Calculated properties

r2SCAN run on amorphous InGaZnO4 quenched at 3 K/ps, O atom (bonded to 1 In, 1 Ga and 1 Zn; 2.97 Å from the defect) at an O vacancy (charge 0; the missing O was bonded to 2 In and 1 Zn; nearest metals Zn at 1.6 Å, In at 1.9 Å, In at 1.9 Å, Ga at 3.3 Å and Zn at 3.6 Å) (remark: not checked against measurements; a learned potential made the glass; with the core hole its sign may differ) finished: initial-state O 1s binding-energy shift (relative to its element's mean in the defect-free film) = 0.15 eV, initial-state O 1s binding-energy shift (relative to the same atom without the defect) = 0.14 eV
r2SCAN run on a-InGaO (In:Ga = 2:1), O atom (bonded to 2 In and 1 Ga; 3.37 Å from the defect) at an O vacancy holding one H (charge -1; as H on metal; the missing O was bonded to 2 In and 1 Ga; nearest metals In at 1.4 Å, In at 1.9 Å, Ga at 2.2 Å, In at 3.4 Å and In at 3.4 Å) (remark: not checked against measurements; a learned potential made the glass; metals trap two of the electrons, and in HSE06 such forms are almost never as stable as charge +1; without the cell's charged background, about 0.2 eV higher per unit of positive charge; with the core hole its sign may differ) finished: initial-state O 1s binding-energy shift (relative to its element's mean in the defect-free film) = -0.30 eV, initial-state O 1s binding-energy shift (relative to the same atom without the defect) = -0.16 eV
r2SCAN run on a-InZnO (In:Zn = 1:3), O atom (bonded to 2 In and 2 Zn; 3.63 Å from the defect) at interstitial H (charge -1; as a hydroxyl; nearest metals Zn at 2.2 Å, Zn at 2.4 Å, Zn at 2.4 Å, Zn at 2.4 Å and Zn at 2.4 Å) (remark: not checked against measurements; a learned potential made the glass; it may ionize in a larger cell; metals trap two of the electrons, and in HSE06 such forms are almost never as stable as charge +1; without the cell's charged background, about 0.2 eV higher per unit of positive charge; with the core hole its sign may differ) finished: initial-state O 1s binding-energy shift (relative to its element's mean in the defect-free film) = -0.23 eV, initial-state O 1s binding-energy shift (relative to the same atom without the defect) = -0.02 eV
r2SCAN run on amorphous In-Ga-Zn oxide (In:Ga:Zn = 1:1:2), O atom (bonded to 2 In and 2 Zn; 3.53 Å from the defect) at an O vacancy holding two H (charge +2; as one H on metal and a hydroxyl; the missing O was bonded to 1 In and 3 Zn; nearest metals Zn at 2.0 Å, Zn at 2.0 Å, In at 2.1 Å, Zn at 2.4 Å and Zn at 3.6 Å) (remark: not checked against measurements; a learned potential made the glass; without the cell's charged background, about 0.2 eV higher per unit of positive charge; with the core hole its sign may differ) finished: initial-state O 1s binding-energy shift (relative to its element's mean in the defect-free film) = -0.09 eV, initial-state O 1s binding-energy shift (relative to the same atom without the defect) = 0.09 eV